First-principles data

At the DFT-r2SCAN level, a neutral S interstitial in Pb6S2Se3Te (space group P-3m1) (36-atom cell, from the pure elements) shows a formation energy of 1.39 eV. At the SCAN level, a neutral Ga vacancy (site 3 of 4) in Ga2AlP2As (space group P1) (24-atom cell, from the pure elements) (remark: doubtful: it includes the strain energy of another functional's geometry) shows a formation energy of 4.19 eV. According to MACE-MPA-0 (machine-learned potential), the neutral v_Cu defect in Al₃Cu₂NiHf₂Sc (space group Amm2, #38) (vs. pure elements, 36 atoms/cell) has a formation energy of 1.51 eV. According to DFT (LDA), the neutral Hᵢ defect in AlIn₂N₂As (space group P3m1, #156) (vs. pure elements, 24 atoms/cell) (remark: doubtful: it includes the strain energy of another functional's geometry) has a formation energy of 0.32 eV.